With PBEsol ΔSCF on r2SCAN+rVV10 geometries, we obtain for a surface W atom (bonded to 10 W, and to Cl of the adsorbate; level with the adsorbate-free surface's top heavy atom; one of 9 alike) beside the adsorbed product of the step MoCl5 → MoCl4* + Cl* on clean W(110) surface (surface coverage 0.88 nm⁻²) (remark: its lab check passed, but had no case like this; the product may have lower forms) a W 4f7/2 BE (vs. EF, one-point calibration to experiment) of 31.22 eV and a ΔEB(W 4f7/2) relative to the substrate line of -0.17 eV.